Calculated properties

monoclinic Bi4As4Se8TeS3 (Pm); HSE06+D3(BJ) (remark: doubtful: it includes the strain energy of another functional's geometry); BiAsSe2Te–BiAsSe2S mixing energy (R-3m endmembers as reference) 4.914 meV/atom